Simulation summary

antiperovskite Sr3SnO, +1.2% (001) biaxial strain
functional: MACE-MPA-0 (machine-learned potential)
volume: 28.0 Å³ per atom

orthorhombic V2CuS4 (No. 44)
functional: HSEsol
computed band gap: 0.00 eV
experimental value: V2CuS4 (spinel, Fd-3m): band gap = 0 eV (a metal, no gap)